| formula | symmetry | observed | functional | remark | result |
|---|---|---|---|---|---|
| MoSi2-type Ti2Zn | - | - | RPBE//rev-vdW-DF2 | not checked against measurements | formation energy -0.15 eV/atom |
| niobium bromide NbBr4 | C2/m | - | rev-vdW-DF2 | not checked against measurements | formation energy (from solid Nb and Br₂ gas) -1.17 eV/atom |
| CoF2 | P42/mnm | formation enthalpy = -666 kJ/mol (tetragonal) | rev-vdW-DF2 | not checked against measurements; open d shells are described poorly without a U | formation energy -1.78 eV/atom |
| Magnéli phase V5O9 | P-1 | formation enthalpy = -3380.4 kJ/mol (298 K) | RPBE//rev-vdW-DF2 | not checked against measurements; open d shells are described poorly without a U | formation energy -2.17 eV/atom |